compound; space group; functional; mean Bader atomic volume of lanthanum [Å3]; mean Bader atomic volume of rhodium [Å3]; mean Bader atomic volume of platinum [Å3]
La₄Rh₃Pt; Pmm2; r²SCAN; 22.0; 25.5; 27.7